Simulation summary

Compound & Case & Method & Remark & Desorption energy (E_des) of the etch product [eV] \\
\hline
α-AlF3(11-20) & reaction AlBr* + 2 F* → Al vacancy + AlF2Br(g) at a top Al atom (originally bonded to 5 F), 1.39 nm² cell & RPBE//r2SCAN+rVV10 & not checked against measurements & 2.00 \\
(10-14) surface of FeCl2 & reaction Fe(py)* + 2 Cl* → Fe vacancy + FeCl2(py)(g) (py = pyridine) at a top Fe atom (originally bonded to 5 Cl), 1.50 nm² surface cell & RPBE//r2SCAN+rVV10 & not checked against measurements; includes a rearrangement of the surface; its electronic state is in doubt; the vacancy's form may be peculiar to r2SCAN+rVV10 & -0.29 \\
GaF3(01-12) at its fivefold site & reaction Ga(en)* + 3 F* → Ga vacancy + GaF3(en)(g) (en = ethylenediamine) at a top Ga atom (originally bonded to 5 F), 2.01 nm² surface cell & RPBE//r2SCAN+rVV10 & not checked against measurements & 2.50 \\
β-ZrF4(-111) & reaction ZrH4* → Zr vacancy + ZrH4(g) at a top Zr atom (originally bonded to 6 F), 1.80 nm² cell & r2SCAN+rVV10 & not checked against measurements & 4.39 \\
fluorinated rutile SnO2(110), with 9.3 F per nm² & reaction Sn(SCH3)3* + F* → Sn vacancy + SnF(SCH3)3(g) at a top Sn atom (originally bonded to 5 O and 1 F), 1.29 nm² cell & RPBE//r2SCAN+rVV10 & not checked against measurements; a state may be metastable; sensitive to the slab's thickness & 0.82 \\
fluorinated monoclinic ZrO2(-111) surface at a F coverage of 18.0 nm⁻² & reaction Zr(OiPr)* + 3 F* → Zr vacancy + ZrF3(OiPr)(g) at a top Zr atom (originally bonded to 6 F; already out on the surface, 6.4 Å from its lattice site), 1.33 nm² supercell with the surface rebuilt & r2SCAN+rVV10 & not checked against measurements; includes a rearrangement of the surface; the surface has many rebuilt forms, and lower ones may exist; the surface is metastable, as it has a lower form & 2.90 \\
PbF2 (β polymorph), (111) surface & reaction Pb(C2H5)2* → Pb vacancy + Pb(C2H5)2(g) at a top Pb atom (originally bonded to 7 F), 1.35 nm² surface cell & HSE06-D3(BJ)//r2SCAN+rVV10 & not checked against measurements; a state may be metastable; includes a rearrangement of the surface; may include a rearrangement of the surface; the vacancy's form may be peculiar to r2SCAN+rVV10 & 1.56 \\
(10-14) NiCl2 with one additional NiCl2 unit & reaction NiI2* → NiI2(g) at the added Ni atom (originally bonded to 4 Cl), 1.44 nm² surface cell & r2SCAN+rVV10 & not checked against measurements; a lower magnetic state may exist & 1.48 \\
pristine (0001) facet of h-La2O3 & reaction LaCl3(py)2* + 3 H* (on O) → La vacancy holding 3 H + LaCl3(py)2(g) (py = pyridine) at a top La atom (originally bonded to 6 O), 1.20 nm² surface cell & RPBE//r2SCAN+rVV10 & not checked against measurements; a state may be metastable & -0.13 \\
(10-10) surface of LaCl3 & reaction La(NH2)2* + Cl* → La vacancy + LaCl(NH2)2(g) at a top La atom (originally bonded to 8 Cl), 1.96 nm² surface cell & HSE06-D3(BJ)//r2SCAN+rVV10 & not checked against measurements & 5.36 \\